First-principles data

formula & system & method & average effective coordination number of N & mean bond length at N sites [Å] \\
\hline
halite-type Al₀.₇₅Sc₀.₂₅N with lutetium replacing 4.17% of the host cations & relaxed lattice parameters and positions (zero stress), one Al₃₄Sc₁₂Lu₂N₄₈ SQS, no configurational averaging & r2SCAN+rVV10 & 5.8 & 2.091 \\